Computed values

Crystal & Symmetry & Functional & Real part of the dielectric function at 633 nm & Imaginary permittivity ε″ at 633 nm \\
\hline
YGaGe & Cc & DFT-r2SCAN & 1.8 & 20 \\